DFT results

gaseous FeI2(CO), name: carbonyldiiodoiron; ωB97M-V//ωB97X-D3(BJ); spin degeneracy of the electronic ground state 5